Calculated properties

Calculations on one added water molecule (whole or as two hydroxyls) in amorphous InGaZnO4 (Fermi level at the conduction band minimum, against water vapour) with DFT-r2SCAN (remark: a learned potential made the glass; not checked against measurements, and a related check on crystals missed; without dispersion) yield a standard deviation over sites beside voids of the formation energy (charge 0, as two hydroxyls) of 0.28 eV and a standard deviation over sites beside voids of the formation energy (charge 0, as a whole molecule) of 0.20 eV.